First-principles data

Task: estimate the RPBE at r2SCAN's lattice result for the Al-As pair (Al$_{\mathrm{Si}}$–As$_{\mathrm{Si}}$) in quartz (SiO$_2$) [P3$_2$21] (charge 0, C1 symmetry, local vibrational mode: the only one, mostly of atoms other than the defect's Al, in a phonon gap) (remark: its lab check passed, but had no case like this).
Answer: harmonic wavenumber 932 cm^-1

Q: What does rev-vdW-DF2 give for the band of the umbrella of CH3 bonded to Si (3 modes per cell) at the reacting site after the step Si-H* + SiMe3(NMe2) → Si-SiMe3* + HNMe2 on hydrogen-terminated silicon (111) with one hydrogen atom on every surface atom (cell covering 1.2 square nanometres) (remark: the product may have lower forms)?
A: The harmonic band position averaged over modes with intensities as weights is 1228 cm^-1.

Task: estimate the r2SCAN+rVV10 result for a gain peak (mostly the antisymmetric stretch of H bonded to two Ga) in the infrared difference spectrum (after less before, reacting groups only, field normal to the surface, 20 cm-1 line width) of the step H2O(g) → OH* + H* (at an adatom and the nearest rest atom (bare Ga and bare Ga)) on clean GaN(0001)-2×2 with Ga adatoms (1.0 nm² cell) (remark: the product may have lower forms).
Answer: harmonic wavenumber 1372 cm^-1

Task: estimate the rev-vdW-DF2 result for the band of the bend of CH bonded to two C and Hf (mixed with the C-C stretch of CH bonded to two C and Hf; the 2nd highest in wavenumber of 5 such; 2 modes per cell) at the reacting site after the step N-H* + HfCp(NMe2)3 → N-Hf(C5H5)(NMe2)2* + HNMe2 on β-Si3N4(0001) with 6.0 NH2 and 6.0 NH per nm² (1.5 nm² cell) (remark: such values missed their lab check in r2SCAN+rVV10; the product may have lower forms).
Answer: harmonic band position averaged over modes with intensities as weights 1049 cm^-1

Q: What does DFT (r2SCAN) give for the Ga-H pair (Ga$_{\mathrm{Al}}$–H$_{\mathrm{i}}$) in alpha-Al$_2$O$_3$ [R-3c] (charge +1, C1 symmetry, local vibrational mode: the highest of 3, mainly a stretch of O-H) (remark: rough, as the stretch pulls hard on its neighbours)?
A: The harmonic wavenumber is 3191 cm^-1, the harmonic wavenumber with deuterium substituted for the hydrogen atom of the defect is 2323 cm^-1 and the harmonic vibrational frequency with ¹⁸O substituted for ¹⁶O at an O site 0.99 Å from the defect H atom is 3181 cm^-1.

Task: estimate the ωB97X-D3(BJ) result for gaseous Zr(OH)⁻ (triplet, anion of: hydroxozirconium).
Answer: harm. freq. (mode 1/3, ascending) 364 cm^-1, harm. freq. (mode 2/3, ascending) 561 cm^-1 and harm. freq. (mode 3/3, ascending) 3879 cm^-1

Q: What does HSE06 at r2SCAN's lattice give for N on C's site next to interstitial H in 4H-SiC [P63mc] (4H polytype, charge 0, Cs symmetry, local vibrational mode: the 2nd highest of 4)?
A: The harmonic wavenumber is 1522 cm^-1.

Task: estimate the DFT (PBEsol) result for the band of the O-H stretch of OH bonded to Hf (one mode per cell) at the reacting site before the step OH* + aniline → NHPh* + H2O on hydroxylated m-HfO$_2$(-111) (2.3 terminal OH and 2.3 μ-OH per nm²) (cell covering 1.3 square nanometres) (remark: such values missed their lab check in r2SCAN+rVV10).
Answer: harmonic wavenumber 3704 cm^-1